Compound	Space group	Case	experiment	Theory	Remark	Result
LaBiSe	P4/nmm	(111) surface	-	RPBE	-	energy of hydrogen adsorption with the revised Perdew–Burke–Ernzerhof (RPBE) functional 0.38 eV
Ba2Y2O5	C2/m	interstitial Fe	-	r2SCAN, against HSE06's band edges	-	donor depth below Ec 0.64 eV; deepest defect level measured from the nearest band edge 1.73 eV
zirconium trisulfide	No. 11	-	optical gap 2.2 eV (ZrSe3 type, optical absorption)	G0W0 with spin-orbit coupling	-	calculated energy band gap 2.26 eV
Ti4AlC3	No. 194	(10-11) face	-	DFT-r2SCAN	-	surface energy σ 2.32 J m⁻²
Al17O21N3	No. 1	Zn_{Al}	-	r2SCAN, against HSE06's band edges	-	defect acceptor level above the valence band edge 1.32 eV; deepest defect level measured from the nearest band edge 1.32 eV; defect emission peak energy 3.17 eV; classical energy barrier to non-radiative capture at the defect 1.81 eV
BiTeS	No. 12	-	-	r2SCAN+rVV10	-	magnetic moment 0.00 μ_B/atom
Ni3RhGe4	No. 11	(10-2) face, without spin polarization	-	RPBE	-	vacuum work function 4.62 eV
Er5Tl3	No. 140	-	-	r2SCAN+rVV10	-	theoretical density 11.01 g/cm³; energy relative to the most stable decomposition products 27 meV/atom; N(EF) 0.44 per eV per atom
Sr7Cu16ZnO24	No. 8	-	-	r2SCANh	-	mean atomic volume 12.9 Å³ per atom
AgIn5Se4S4	No. 111	-	-	DFT-HSE06	-	calculated energy band gap 1.20 eV
Mg2ZnTe3	Cc	-	-	optB86b-vdW	-	E_f -0.71 eV/atom
NbAs	I41md	(001) surface, sites: 1	-	RPA, on RPBE's structures	-	RPA adsorption energy of H -0.93 eV
Mg2Mn2Nb2O9	P-3c1	ion: Cu, by: interstitial, directions: 1	-	HSE06 (on a learned potential's structures, which DFT didn't relax again where its forces were small, with any size correction from that potential's own relaxations, and in HSE06's lattice)	here with no correction for the supercell's size	copper interstitial migration energy along the most favorable pathway (HSE06) 0.536 eV
Ba2MnTe3	No. 62	(101) face	-	DFT-r2SCAN	-	surface energy σ 0.38 J m⁻²
AcAu2Cd4	I4/mmm	(211) surface	-	DFT-r2SCAN	perhaps lowered by a distortion	surface energy σ 0.60 J m⁻²
Cd4TeSe3	No. 25	-	-	HSE06+D3	-	E_f -0.63 eV/atom